Computed values

Cd₈S₂SeTe₅ [#1]; HSE; mass density 5.483 g/cm^3; mean nearest-neighbor separation 2.652 Å; cell length a 7.325 Å; lattice constant b 7.755 Å; c lattice constant 8.959 Å; average distance between Se and its 4 nearest neighbours 2.682 Å
CoCuGa₂Ir₂Ti₂ [#115]; r²SCAN; mass density 11.20 g/cm^3; mean nearest-neighbor separation 2.606 Å; cell length a 4.264 Å; c lattice constant 6.050 Å; mean bond length between the Co site and its 8 nearest neighbours 2.604 Å
LiTaF6 [Fm-3m]; r²SCAN; mass density 4.187 g/cm^3; mean nearest-neighbor separation 1.917 Å; cell length a 7.823 Å; mean bond length between the Ta site and its 6 nearest neighbours 1.905 Å
CdZr₅ [#123]; r²SCAN; mass density 6.909 g/cm^3; mean nearest-neighbor separation 3.170 Å; cell length a 3.178 Å; c lattice constant 13.53 Å; mean bond length between the Cd site and its 12 nearest neighbours 3.167 Å
F₆NaRu [#148]; r²SCAN; mass density 3.397 g/cm^3; mean nearest-neighbor separation 1.919 Å; min. Ru–1NN distance 1.867 Å; maximum first-shell bond length around ruthenium 1.867 Å
BiCu₃Se₄ [#215]; r²SCAN; mass density 6.344 g/cm^3; mean nearest-neighbor separation 2.446 Å; cell length a 5.721 Å; mean bond length between the Bi site and its 4 nearest neighbours 2.724 Å
CdIn₆W₃Zn₂ [#69]; r²SCAN; mass density 11.16 g/cm^3; mean nearest-neighbor separation 2.835 Å; cell length a 5.745 Å; lattice constant b 8.938 Å; c lattice constant 17.20 Å; mean bond length between the In site and its 12 nearest neighbours 2.969 Å
MgNiS₂ [#115]; rVV10; mass density 3.180 g/cm^3; mean nearest-neighbor separation 2.363 Å; cell length a 4.352 Å; c lattice constant 4.055 Å; mean bond length between the Mg site and its 4 nearest neighbours 2.363 Å